Calculated properties

Crystal, Space group, System, Functional, Result
ordered PdGa₀.₂₅Al₀.₇₅, #146, -, r2SCAN, electronic density of states near the Fermi level (within about 0.4 eV) 0.261 states/eV per atom
Sc₅BiSe₄(010) slab, #71, 8.3 Å thick film, PBEsol, electronic density of states near the Fermi level (within about 0.2 eV) 0.537 states/eV per atom